According to r2SCAN molecular dynamics, the recoil ejection of AlF from the surface of aluminum (110) (clean starting surface, added fluorine coverage 1.1 nm⁻²) (kick along the outward normal to the group AlF as a whole, which has 7 Al-Al bonds to the surface and whose Al lies 1.68 Å below the highest atom, 0.90 nm² cell at 0 K, one trajectory after a recoil of 2.492 eV) has a maximum attractive force on the departing AlF of 1.28 eV/Å, an AlF displacement along the outward normal at peak force of 0.78 Å, an ejection angle from the surface normal as the AlF clears the surface of 0 deg, an in-plane centre-of-mass kinetic energy of the AlF group as it comes free of 0.00 eV, an E_kin (rot. + vib.) of the outgoing AlF as it escapes the surface of 0.00 eV and a kinetic energy Ek of the slab as the AlF comes free of the surface of 0.10 eV. According to rev-vdW-DF2, AlH(CH₃)₂* → Al(CH₃)₂* + H* on Al/Ni-terminated NiAl(110) with 3.7 Cp/nm² preadsorbed (1.64 nm² cell) (remark: this method puts whole depositions too far uphill; the layer rearranges into a higher form than its reference, and a lower one may exist; an adsorbed state may be short-lived) has a reaction energy with each species adsorbed separately of 0.13 eV. According to r2SCAN with half a core hole, the mean spectrum of 8 random O atoms in amorphous In-Ga-O with In:Ga = 1:2 (defect-free, quenched sample 6, 1 eV broadening, energy scale calibrated to ZnO's measured peak) (remark: not checked against measurements; a learned potential made the glass) has an O K-edge XANES peak height (absolute cross section, peak 1 of 2) of 1.01 Mb and an O K-edge XANES peak height (absolute cross section, 2nd of 2 peaks) of 0.92 Mb. At the rev-vdW-DF2 level, HF adsorbed on Si-terminated ZrSi2(021) (axes c < a < b) (remark: this method missed its lab check) shows an adsorption energy (negative values indicate binding) of -0.44 eV. At the DD-RSH-CAM level, As on the Zn site (As(Zn)) in cubic MgZn₃Se₄ in P4̄3m (an ordered alloy) (remark: a charge may not be stable) shows a (3+/2+) level relative to the valence band maximum of 0.27 eV, a (3+/2+) level's depth below the conduction band minimum of 3.10 eV, a (-/2-) level relative to the valence band maximum of 3.34 eV and a (-/2-) level's depth below the conduction band minimum of 0.03 eV. At the HSE06 level, wurtzite GaN doped with 25% Cr on the cation sites (stress-free, one quasi-random Ga36Cr12N48 cell) (remark: the same calculation in r2SCAN+rVV10 missed its lab check; an electronic state is unsure) shows a high-frequency dielectric constant perpendicular to the c axis of 7.59 and an optical dielectric constant along the c-axis of 6.51. According to HSE06 on r2SCAN geometries, a Zn atom (bonded to 4 O; 3.99 Å from the defect) at an O vacancy holding one H (charge -1; as H on metal; the missing O was bonded to 1 In and 2 Zn; nearest metals Zn at 1.2 Å, In at 1.8 Å, Zn at 2.0 Å, Zn at 3.2 Å and Zn at 3.3 Å) in a-InGaZnO (In:Ga:Zn = 2:1:3) (remark: such values missed their lab check; a learned potential made the glass; it may ionize in a larger cell; metals trap two of the electrons, and in HSE06 such forms are almost never as stable as charge +1) has a nuclear quadrupole coupling constant C_Q of ⁶⁷Zn of 31.6 MHz. According to rev-vdW-DF2, Al(CH₃CH(CH₂)CH₃)(CH₃O)/Al-terminated D0₂₃-ZrAl₃(110) has an adsorbate net charge from Bader charge analysis of -0.50 e, a Δφ on adsorption at 1.47 nm² per adsorbate of -0.30 eV and a highest harmonic wavenumber of the adsorbate of 3022 1/cm. At the HSE06 level, Fe on Ga's site next to Zn on Ga's site in wurtzite GaN in P63mc (net spin 4 μB at charge 0 and 5 μB at charge -1, in a metastable form at charge 0) shows a (0/-) level relative to the valence band maximum of 0.64 eV and a (0/-) level's depth below the conduction band minimum of 2.58 eV. At the ωB97X-D3(BJ) level, the reactant complex of the gas-phase abstraction Al(CH3)2Cl + O → Al(CH2)(CH3)Cl + OH (triplet) shows an interatomic distance R(C-H) for the bond cleaved during the reaction of 1.09 Å, a C-H MBO (bond broken on reaction) of 0.94, a r_O–H (bond formed during the reaction) of 3.03 Å and a Mayer bond order of the new O–H bond made by the reaction of 0.00. At the rev-vdW-DF2 level, Mg at the coincidence interface of Cu(111) with two sheets of 2H-MoS2 (one solute atom per 1.04 nm², matched at 19:12 surface cells, rotated by 6.6°, MoS2 strained by -0.2% and -0.2%) (remark: not checked against measurements; an idealized interface, with no sites tried inside the MoS2) shows an impurity segregation energy from substitutional solution in bulk copper, energetically most favourable site (negative if bound) of -0.26 eV. At the HSE06 ΔSCF on r2SCAN geometries level, an O atom (of a hydroxyl; neighbours In at 2.23 Å (which has 5 O), In at 2.24 Å (6 O), In at 2.27 Å (6 O); H at 0.987 Å; 0.99 Å from the defect) at two interstitial H from a split H2 (charge 0; as one H on metal and a hydroxyl; the metals nearest to either H are In at 1.8 Å, In at 2.6 Å, In at 2.6 Å, In at 2.6 Å and In at 2.7 Å) in a-InGaZnO (In:Ga:Zn = 4:1:1) (remark: a learned potential made the glass) shows an O 1s core-level binding energy shift relative to the O average in the defect-free film of 1.86 eV. According to CCSD(T)//ωB97X-D3(BJ), the gas-phase ligand exchange TiH2F2 + AlH3 → TiH3F + AlH2F (remark: not checked against measurements) has a ΔH of reaction at 298 K of 43.6 kJ mol⁻¹. According to r2SCAN+rVV10, the 6-cation-layer rutile (P42/mnm) TiO₂(110) slab in vacuum (2×1 cell, bare, doped with 1 Mg for Ti and 1 O vacancy per 38 Å² cell, dopants in the outermost cation layer) (remark: not checked against measurements) has a mean effective co-ordination number of magnesium of 5.0, an average Mg–ligand distance in the first coordination shell of 2.084 Å, a mean QTAIM charge of Mg of 1.70 e, a minimum distance between Mg and the oxygen vacancy of 4.56 Å and an average change in bond vectors far from the dopants of 0.03 Å. At the r2SCAN level, a Ga atom (bonded to 4 O; 3.29 Å from the defect) at an O vacancy holding one H (charge +1; as H on metal; the missing O was bonded to 3 Ga; nearest metals Ga at 1.9 Å, Ga at 2.2 Å, Ga at 2.2 Å, Ga at 3.2 Å and Ga at 3.4 Å) in amorphous Ga2O3 (remark: such values missed their lab check; a learned potential made the glass) shows a quadrupole interaction constant C_Q of the ⁷¹Ga nucleus of 8.6 MHz and an asymmetry ηQ of the quadrupole coupling tensor of 0.82. At the transition-state theory with Eckart tunneling on r2SCAN-D4//ωB97X-D3(BJ) level, the gas-phase protolysis Ti(N(CH3)2)2Cl2 + N2H4 → Ti(N(CH3)2)(NH2NH)Cl2 + HN(CH3)2 (remark: the same calculation in ωB97M-V missed its lab check on rates) shows a log10 rate constant (cm3 molecule-1 s-1, 100 °C, high-P limit) of -18.1, a log10 rate constant (cm3 molecule-1 s-1, 200 °C, high-P limit) of -17.7, a log10 rate constant (cm3 molecule-1 s-1, 300 °C, high-P limit) of -17.3 and a log10 rate constant (cm3 molecule-1 s-1, 400 °C, high-P limit) of -17.0.